Calculated properties

With rigid-ion Morse (force field), we obtain for SnSiO4 in Cmmm (-3% biaxial strain in the (001) plane) a V/N of 9.7 Å³ per atom.
With MACE-MPA-0 (machine-learned potential), we obtain for MgCd3S2Te2 in P3m1 a V/N of 30.9 Å³ per atom.
With optPBE-vdW, we obtain for trigonal Sn3Ge8Pb in P3m1 (-2.25% isotropic strain within the (11-20) plane) a V/N of 27.9 Å³ per atom.
Calculations on tetragonal Ba4Ge3O10 in I4/mmm (-0.75% axial strain in the [110] direction) with PBEsol+D3 yield a computed E_g of 0.37 eV.
With DFT-HSE06, we obtain for TmBi2O4Br in P4/mmm (+1.5% biaxial strain in the (001) plane) a mean density of states in a window of roughly ±0.2 eV centred on E_F of 0.399 states/eV per atom, a spin polarization around the Fermi energy of -100 % and a maximum atom-resolved spin moment of 1.946 μ_B.
Calculations on tetragonal TaNi in P4/mmm (constrained to the TaPd lattice) with AM05 yield a computed E_g of 0.00 eV.
Calculations on CdMg3Te4 in Pmm2 with DFT-PBEsol yield an aggregate shear-wave velocity V_S of 1.678 km/s and a Θ_D (elastic) of 174.2 K.
Calculations on cubic NaAg3TiS4 in P-43m with DFT-PBEsol yield a computed E_g of 1.40 eV.